Computed values

When monoclinic HfGeSi4N8 [Pm] is calculated with GFN1-xTB (tight binding) (remark: doubtful: the cell and its end members may not have kept one structure), the energy of mixing from GeSi2N4 and HfSi2N4 in the P21/m structure is -90.04 meV/atom.